DFT results

hexagonal LiBaP [P63/mmc, No. 194], (11-20) face, 11.2 Å slab; WC; electron affinity: 2.3 eV
FeSeS [P213], (001) surface, 13.8 Å film; DFT-HSE06; mean distance to the nearest neighbour: 2.250 Å; distance between the film's outermost nuclei: 12.64 Å; shortest distance between two atoms: 2.216 Å
tetragonal MgAg2SnSe4 [I-42m, No. 121], Si_Sn defect, 1/4 substitution; RS-DDH; computed widest gap near the Fermi level: 1.156 eV; computed gap between filled and empty levels: 1.156 eV
monoclinic Ba3Ga2 [C2/c, No. 15]; DFT-PBEsol; bulk modulus: 23 GPa
monoclinic AgCuAu2Sn2 [C2/m, No. 12], In_Ag defect, 1/6 substitution; rev-vdW-DF2 (remark: doubtful: it includes the strain energy of another functional's geometry); substitution energy: 0.1 eV
Zn5Se2Te3 [Imm2], (100) surface, 4.2 Å film; DFT-HSE06; electron affinity: 2.8 eV
monoclinic NbW2Pt2Si6 [Cm, No. 8]; DFT (LDA) (remark: doubtful: it includes the strain energy of another functional's geometry); energy of formation: -0.3 eV/atom
cubic HfRhNiSn [F-43m, No. 216]; DFT-HSE06; density of states within about 0.4 eV of the Fermi level: 0.465 states/eV per atom
orthorhombic V4AlB5 [Amm2, No. 38]; DFT (LDA) (remark: doubtful: it includes the strain energy of another functional's geometry); energy of mixing from V2B3 and V2Al3 in the Cmcm structure: 89.05 meV/atom
Ga8PAs7 [R3], Ge substituting for Ga (site 2 of 4), 1 in 16; r2SCAN+D3(BJ)-ATM; substitution energy: 1.1 eV
CsCrTe2 [C2/m]; B3LYP; computed band gap: 1.3 eV
hexagonal Hf5Ge3N [P63/mcm, No. 193], neutral C_i defect, 36-atom simulation cell, with respect to the elemental phases; DFT-PBEsol; defect formation energy: 1.9 eV
tetragonal Ta8V8Fe5Co3 [P422, No. 89]; DFT (LDA); computed band gap: 0.0 eV
tetragonal Ta2MoSi2 [P4/mbm, No. 127]; N12; computed band gap: 0.0 eV
orthorhombic Ta2Ge [Pnma, No. 62], Si_Ge defect, 1/8 substitution; r2SCAN+SOC; density of states within about 0.4 eV of the Fermi level: 0.317 states/eV per atom
orthorhombic Ga4NPAs2 [Pmm2, No. 25], C_N defect, 1/4 substitution; DFT-HSE06; substitution energy: 1.9 eV
hexagonal Nb3Se4 [P63/m, No. 176]; DFT-PBEsol; density of states within about 0.4 eV of the Fermi level: 0.411 states/eV per atom
orthorhombic La5Ru2Au [Fmmm, No. 69], neutral Au_Ru defect, 32 atoms/cell; r2SCAN+SOC; density of states within about 0.4 eV of the Fermi level: 0.926 states/eV per atom
monoclinic GaIn3Sb2PAs [Pm, No. 6]; DFT-HSE06; computed band gap: 0.2 eV
hexagonal Zr3Ti3GaSb2 [P-62m, No. 189], neutral Ti_Sb defect, 27-atom simulation cell, with respect to the elemental phases; DFT-r2SCAN; defect formation energy: 3.9 eV
tetragonal SrScSn [P4/nmm, No. 129]; WC; density of states within about 0.2 eV of the Fermi level: 1.461 states/eV per atom
FeCoNi2 [P-3m1]; DFT-HSE06; computed band gap: 0.0 eV
monoclinic In2PSb [Cm, No. 8], (0 1 0) face, 8.8 Å slab; HISS+SOC; computed smallest direct gap: 1.821 eV
monoclinic MgLu2TiO6 [P21/c, No. 14], (0 1 0) face, 11.1 Å slab; SOGGA; electron affinity: 2.9 eV